Calculated properties

orthorhombic SrCaCu4 (Immm) | r²SCAN | imaginary dielectric function ε2 (interband only) at 0.5 eV: 61 | imaginary dielectric function ε2 (interband only) at 0.75 eV: 19 | imaginary dielectric function ε2 (interband only) at 1 eV: 11 | imaginary dielectric function ε2 (interband only) at 1.25 eV: 16 | imaginary dielectric function ε2 (interband only) at 1.5 eV: 14 | imaginary dielectric function ε2 (interband only) at 2 eV: 8.9
orthorhombic ZrOsSi (Pnma) | r²SCAN | imaginary dielectric function ε2 (interband only) at 0.5 eV: 39 | imaginary dielectric function ε2 (interband only) at 0.75 eV: 35 | imaginary dielectric function ε2 (interband only) at 1 eV: 29 | imaginary dielectric function ε2 (interband only) at 1.25 eV: 22 | imaginary dielectric function ε2 (interband only) at 1.5 eV: 19 | imaginary dielectric function ε2 (interband only) at 2 eV: 20
tetragonal CaRuGa (P4/nmm) | r²SCAN | imaginary dielectric function ε2 (interband only) at 0.5 eV: 6.5 | imaginary dielectric function ε2 (interband only) at 0.75 eV: 6.1 | imaginary dielectric function ε2 (interband only) at 1 eV: 7.0 | imaginary dielectric function ε2 (interband only) at 1.25 eV: 10 | imaginary dielectric function ε2 (interband only) at 1.5 eV: 13 | imaginary dielectric function ε2 (interband only) at 2 eV: 14
ScP (P63/mmc) | r²SCAN | imaginary dielectric function ε2 (interband only) at 3 eV: 12 | imaginary dielectric function ε2 (interband only) at 5 eV: 8.3
tetragonal CaZr4Rh5 (P4/mmm) | r²SCAN | imaginary dielectric function ε2 (interband only) at 3 eV: 12 | imaginary dielectric function ε2 (interband only) at 5 eV: 11
orthorhombic Ba3Zn9Ga2 (Immm) | r²SCAN | imaginary dielectric function ε2 (interband only) at 3 eV: 15 | imaginary dielectric function ε2 (interband only) at 5 eV: 3.2
hexagonal Y3Mg3AgAl2 (P-62m) | r²SCAN | imaginary dielectric function ε2 (interband only) at 0.5 eV: 71 | imaginary dielectric function ε2 (interband only) at 0.75 eV: 40 | imaginary dielectric function ε2 (interband only) at 1 eV: 35 | imaginary dielectric function ε2 (interband only) at 1.25 eV: 30 | imaginary dielectric function ε2 (interband only) at 1.5 eV: 27 | imaginary dielectric function ε2 (interband only) at 2 eV: 21
monoclinic Au8GaGe2 (P2/m) | r²SCAN | imaginary dielectric function ε2 (interband only) at 3 eV: 8.3 | imaginary dielectric function ε2 (interband only) at 5 eV: 5.4
orthorhombic CaPtZn2Ge (Imm2) | r²SCAN | imaginary dielectric function ε2 (interband only) at 0.5 eV: 60 | imaginary dielectric function ε2 (interband only) at 0.75 eV: 47 | imaginary dielectric function ε2 (interband only) at 1 eV: 23 | imaginary dielectric function ε2 (interband only) at 1.25 eV: 20 | imaginary dielectric function ε2 (interband only) at 1.5 eV: 13 | imaginary dielectric function ε2 (interband only) at 2 eV: 11
cubic NbNiCuIn (F-43m) | r²SCAN | imaginary dielectric function ε2 (interband only) at 3 eV: 15 | imaginary dielectric function ε2 (interband only) at 5 eV: 10
orthorhombic SrCaIr2 (Amm2) | r²SCAN | imaginary dielectric function ε2 (interband only) at 0.5 eV: 22 | imaginary dielectric function ε2 (interband only) at 0.75 eV: 14 | imaginary dielectric function ε2 (interband only) at 1 eV: 11 | imaginary dielectric function ε2 (interband only) at 1.25 eV: 8.9 | imaginary dielectric function ε2 (interband only) at 1.5 eV: 9.2 | imaginary dielectric function ε2 (interband only) at 2 eV: 10
orthorhombic Y6InAl2 (Immm) | r²SCAN | imaginary dielectric function ε2 (interband only) at 3 eV: 9.2 | imaginary dielectric function ε2 (interband only) at 5 eV: 5.8